Calculated properties

formula & symmetry & case & method & remark & result \\
\hline
baddeleyite-type HfO2 & - & N_O center, in its lowest form at each charge & DFT-r2SCAN & the supercell may bias an open shell's anisotropy; not checked against measurements & change in formation energy per unit tensile biaxial strain in the (001) plane for charge state +4 with the Fermi level at the valence band maximum -29 meV/%; ∂E_form/∂ε for [100] uniaxial loading with free lateral relaxation, tensile strain positive, charge +4, Fermi energy at the VBM 11 meV/% \\
InGaZnO4 & P2/m & O_i-H_i complex, with its cations ordered, in its lowest form at each charge & DD-r²SCAN & the pair may not be bound; the supercell may bias an open shell's anisotropy; not checked against measurements & change in formation energy per unit tensile biaxial strain in the (001) plane for charge state +2 with the Fermi level at the valence band maximum 153 meV/%; ∂E_form/∂ε for [100] uniaxial loading with free lateral relaxation, tensile strain positive, charge +2, Fermi energy at the VBM 22 meV/% \\
beta-Si3N4 & - & Mg_Si center, in its lowest form at each charge & DFT-HSE06 & the supercell may bias an open shell's anisotropy; not checked against measurements & change in formation energy per unit tensile biaxial strain in the (001) plane for charge state -1 with the Fermi level at the valence band maximum -259 meV/%; lowest slope of formation energy vs. tensile strain among defect orientations, uniaxial stress along [100], charge -1, Fermi level at the valence band maximum -115 meV/%; upper limit over orientations of the formation energy vs. tensile strain slope, uniaxial stress along [100], charge -1, Fermi energy at the valence band edge -24 meV/% \\
MgO & Fm-3m & Mn on Mg's site, in its lowest form at each charge & DFT-r2SCAN & the supercell may bias an open shell's anisotropy; not checked against measurements & change in formation energy per unit tensile biaxial strain in the (001) plane for charge state +2 with the Fermi level at the valence band maximum -10 meV/%; ∂E_form/∂ε for [110] uniaxial loading with free lateral relaxation, tensile strain positive, charge +2, Fermi energy at the VBM -5 meV/% \\